With transition-state theory on r²SCAN+rVV10, we obtain for WCl5 adsorbed on a full inhibitor layer of (dimethylamino)trimethylsilane (bound by SiMe3(NMe2) + H* → SiC3H9* + C2H7N; 2.8 per nm²) on OH-terminated amorphous SiO$_{2}$ (4.1 OH nm⁻²) (simulation cell cross-section 1.45 nm²) (remark: not checked against measurements; one patch of a glass that a learned potential made; the slab has a lower form; with estimated vibrations) a log10[k$_{des}$,mol (s⁻¹)] at 250 °C of 12.5.
With LAK on r²SCAN geometries, we obtain for a Ga atom (bonded to 6 O; 3.51 Å from the defect) at an O vacancy holding one H (charge -1; as H on metal; the missing O was bonded to 1 In, 1 Ga and 1 Zn; nearest metals Ga at 1.8 Å, Zn at 2.1 Å, In at 2.6 Å, Zn at 2.7 Å and Zn at 3.3 Å) in am-InGaZnO$_{4}$ (remark: such values missed their lab check; a learned potential made the glass; it may ionize in a larger cell; metals trap two of the electrons, and in HSE06 such forms are almost never as stable as charge +1; includes a lasting rearrangement of the glass) a quadrupole interaction constant C_Q of the ⁷¹Ga nucleus of 17.5 MHz.
With r²SCAN-D4/SMD//B3LYP-D4 with 12 explicit outer waters, we obtain for the aqueous deprotonation reaction [Zn(C$_{6}$H$_{5}$O$_{2}$)(H$_{2}$O)$_{4}$]⁺ → [Zn(C$_{6}$H$_{4}$O$_{2}$)(H$_{2}$O)$_{4}$] + H⁺ (ligand, in any protonation state: catecholate) (remark: the same calculation in ωB97M-V/SMD missed its lab check; the method's mean absolute error on like measurements is 2.6 log units) an ionisation constant pKa at 25 °C of 6.2.
With rev-vdW-DF2 with HSE06 band edges, we obtain for As substituting for Zr in ordered Hf$_{0.5}$Zr$_{0.5}$O$_{2}$ [P2$_{1}$] (atomically ordered alloy, each species in equilibrium with its pure elemental phase) (remark: not checked against measurements) a formation energy (E$_{F}$ = E$_{g}$/2) of 7.50 eV and a thermodynamically stable charge state at E$_{F}$ = E$_{VBM}$ + E$_{g}$/2 of -1 e.
With r²SCAN+rVV10, we obtain for the reaction SiH2Cl2 → SiH2Cl* + Cl* (opening one of the surface's Si-Ge bonds) on Si$_{0.5}$Ge$_{0.5}$(100)(2×1) at 1 ML Cl coverage (one Cl on each dimer atom) (simulation cell cross-section 1.22 nm²) (remark: not checked against measurements; one random arrangement of the alloy) a ΔE$_{rxn}$ (separated reactants → adsorbed products) of 1.27 eV.
Calculations on the reaction Ru(CH2CHCHCH2)(PhEt)* + O* → Ru(CH2CHCHCH2)* + cyclo[C(CH2CH3)CH(O)CHCHCHCH]* on Ru(10-15) (PhEt: ethylbenzene) with harmonic transition-state theory on RPBE//rev-vdW-DF2 (remark: the path may rise further; a much lower path may exist; only an estimate, as no saddle converged) yield a log10 of the forward rate constant in site⁻¹ s⁻¹ at 200 °C and unit coverages of -28.3, a log10 of the forward rate constant in site⁻¹ s⁻¹ at 300 °C and unit coverages of -21.7, a log10 of the forward rate constant in site⁻¹ s⁻¹ at 400 °C and unit coverages of -17.0 and a log10(k$_{rev}$/s⁻¹) at 300 °C, per site at unit coverages of -18.2.
Calculations on the 2-electron reduction of [AuCl$_{2}$(H$_{2}$O)$_{2}$]⁺ to [AuCl$_{2}$]⁻ and 2 H$_{2}$O in aqueous solution with ωB97M-V/SMD//B3LYP-D4 with 12 explicit outer waters (remark: the method's mean absolute error on like measurements is 0.19 V) yield an E⁰ vs. standard hydrogen electrode of 1.39 V.
Calculations on the reaction Ru(EtCp)2 → Ru(EtCp)* + EtCp* (Ru(EtCp)2 = bis(ethylcyclopentadienyl)ruthenium) on wurtzite CoO(0001) with 5.7 bridging OH per nm² (a model of native cobalt oxide) (1.40 nm² surface unit cell, gas-phase pressure of 10 Pa) with transition-state theory on rev-vdW-DF2//r²SCAN+rVV10 (remark: this method missed its lab check on sticking probabilities; a lower path may exist; the saddle covers only part of the step; this method nearly closes the oxide's gap; with estimated vibrations) yield a common logarithm of the forward reaction rate coefficient (per second, from the adsorbed state) at 250 °C of -7.6.
Calculations on C at the coincidence interface of Rh(111) with bcc Ta(110) (1 solute per 0.75 nm², 6:5 surface unit cell match, twist angle 19.5°, Ta strain -0.4% and -2.4%) with r2SCAN (remark: not checked against measurements; an idealized interface, with no sites tried inside the Ta) yield an energy change on moving the solute from an interstitial site in bulk Rh to the most stable segregation site of -0.96 eV.
With ωB97X-D3(BJ), we obtain for gaseous Te(NHMe)2⁺ (doublet, cation of: bis(methylamido)tellurium) a zero-point vibrational energy of 2.954 eV.
Calculations on an N dangling bond with three Ga back bonds close to the interface of Al$_{2}$O$_{3}$ on (0001) GaN (1.0 Å into the GaN from interface 2, the N face, (000-1), of GaN against Al2O3, total charge 0, reaction: N• + H2 → N-H + H) with r²SCAN + harmonic transition-state theory (remark: one path at one site in one model; only H's modes are counted; no tunnelling; not checked against measurements) yield a factor by which the reverse reaction is faster with hydrogen than with deuterium at 125 °C of 1.2 and a factor by which the reverse reaction is faster with hydrogen than with deuterium at 400 °C of 1.2.
Calculations on the reaction Hf(OtBu)4 → C16H35HfO4* + H* (by C-H scission; Hf(OtBu)4 = tetrakis(tert-butoxo)hafnium) at a full inhibitor layer of aniline (bound by aniline → C6H6N* + ½ H2; 5.4 per nm²) on clean Cu(111) surface (1.48 nm² surface unit cell, gas-phase pressure of 10 Pa) with transition-state theory on rev-vdW-DF2//r²SCAN+rVV10 (remark: not checked against measurements; a surface atom is drawn up, over an unknown barrier; from a constrained structure, not a true saddle; the final products' energy is unknown; with estimated vibrations) yield a log10 of the net rate per site in s⁻¹ at 150 °C, ignoring competing reactions of -37.5, a log10 of the net rate per site in s⁻¹ at 250 °C, ignoring competing reactions of -31.4 and a log10 of the net rate per site in s⁻¹ at 350 °C, ignoring competing reactions of -27.2.
Calculations on an O atom (bonded to 3 In; 3.95 Å from the defect) at an O vacancy (charge +2; the missing O was bonded to 3 In; nearest metals In at 2.1 Å, In at 2.1 Å, In at 2.3 Å, In at 3.5 Å and In at 3.6 Å) in amorphous In2O3 with LAK on r²SCAN geometries (remark: such values missed their lab check; a learned potential made the glass; includes a lasting rearrangement of the glass) yield a ¹⁷O QCC (C_Q) of 4.76 MHz.
With r²SCAN-D4/SMD//B3LYP-D4 with 12 explicit outer waters, we obtain for the ligand exchange [Sn(H$_{2}$O)$_{5}$]²⁺ + H$_{3}$SiO$_{4}$⁻ ⇄ [Sn(H$_{3}$SiO$_{4}$)(H$_{2}$O)$_{3}$]⁺ + 2 H$_{2}$O in aqueous medium (ligand, in any protonation state: silicate) (remark: the same calculation in ωB97M-V/SMD missed its lab check; the method's mean absolute error on like measurements is 1.9 log units) a common logarithm of the equilibrium binding constant at 25 °C of 4.6.
Calculations on the reaction NH2* + aniline → NHPh* + NH3 (surface group's replacement) on 2×1-reconstructed silicon (100) surface with each dimer capped by one NH$_{2}$ and one H, every NH$_{2}$ at the same end along the row (slab area 1.18 nm² per cell) with transition-state theory on rev-vdW-DF2//r²SCAN+rVV10 (remark: not checked against measurements) yield a common logarithm of the rate coefficient in s⁻¹ for reaction from the adsorbed state at T = 100 °C of -4.2, a common logarithm of the rate coefficient in s⁻¹ for reaction from the adsorbed state at T = 200 °C of -0.8, a common logarithm of the rate coefficient in s⁻¹ for reaction from the adsorbed state at T = 300 °C of 1.5 and a common logarithm of the rate coefficient in s⁻¹ for reaction from the adsorbed state at T = 400 °C of 3.0.
With r²SCAN+rVV10, we obtain for a 5-atom Mo nanocluster on β-Si$_{3}$N$_{4}$(10$\bar{1}$0) whose surface holds 4.5 NH$_{2}$ and 4.5 NH per nm² (most stable configuration found, no reaction with the surface) (remark: this method missed its lab check; rests on an intact structure that is metastable against reacting with the surface) a ΔE of fission into supported clusters of size 3 and 2 of 4.03 eV.
With ωB97M-V without VV10//ωB97X-D3(BJ), we obtain for gaseous Mo(cod)(CO) (name: carbonyl(1,5-cyclooctadiene)molybdenum) (remark: not checked against measurements) a mean static electronic polarisability of 22.4 Å3.
Calculations on Si$_{2}$Cl$_{6}$* → 2 SiCl$_{3}$* on Si-terminated TaSi$_{2}$(10$\bar{1}$2) with rev-vdW-DF2 (remark: not checked against measurements) yield a reaction energy at infinite separation of the adsorbed species of -1.31 eV.
Calculations on the reaction CHCCHCHCCH* + O* → CHCCHCHCC* + OH* on Mo(111) with r²SCAN+rVV10//rev-vdW-DF2 (remark: not checked against measurements) yield a reaction energy at infinite separation of the adsorbed species of 0.33 eV.
Calculations on the gas-phase reaction Ir(hfac)(chd) + H2 → IrH(chd) + Hhfac (chd: 1,3-cyclohexadiene, hfac: hexafluoroacetylacetonato) with transition-state theory on PBE0-D3(BJ) (remark: not checked against measurements; the saddle lies below the separated products; oxidative addition wasn't searched) yield a log10 of the effective first-order rate constant in s⁻¹ for 100 Pa of coreactant at 200 °C of -7.6, a log10 of the effective first-order rate constant in s⁻¹ for 100 Pa of coreactant at 300 °C of -4.4 and a log10 of the effective first-order rate constant in s⁻¹ for 100 Pa of coreactant at 400 °C of -2.1.
Calculations on V_O + 2 H near the a-HfO$_{2}$/a-In$_{2}$O$_{3}$ interface (at a depth of 0.6 Å in amorphous In$_{2}$O$_{3}$ from interface 1) with HSE06 (remark: one site in one model; a lower structure may be missing; the passivant doesn't stay bonded at the defect; includes a wider rearrangement of the stack; not checked against measurements) yield a binding energy relative to 2 separated H interstitials 4.9 Å deep in amorphous In$_{2}$O$_{3}$ (positive for binding), with the Fermi level at the a-In$_{2}$O$_{3}$ VBM of 0.59 eV and a H binding energy, positive when bound, referenced to 2 separate H_i 4.9 Å into a-In$_{2}$O$_{3}$, E$_{F}$ at the CBM of a-In$_{2}$O$_{3}$ of 0.59 eV.
Calculations on the loss of one H atom from adsorbed HCOOH to the Rh(111) surface, leaving HCOO* and H*, at a CO precoverage of 6.0 per nm² (cell cross-section 1.01 nm^2) with RPBE//rev-vdW-DF2 (remark: any barrier to entering the layer is left out) yield an apparent activation barrier, referenced to the gas-phase reactant of 0.55 eV.
Calculations on a single gas-phase pair of neutral Ne and Al atoms (lowest-lying state found, rV(r)/(Z_1Z_2) in atomic units) with scalar-relativistic r²SCAN (remark: not checked against measurements; the basis may hold a barely bound electron too tightly) yield a screening function φ(0.125 Å) of 0.459.
Calculations on CsCl-type RuSi [Pm-3m] with r²SCAN+rVV10//rev-vdW-DF2 (remark: not checked against measurements) yield a Δ$_{f}$G at T = 200 °C within the harmonic approximation of -0.668 eV per atom, a Δ$_{f}$G at T = 300 °C within the harmonic approximation of -0.669 eV per atom and a Δ$_{f}$G at T = 400 °C within the harmonic approximation of -0.670 eV per atom.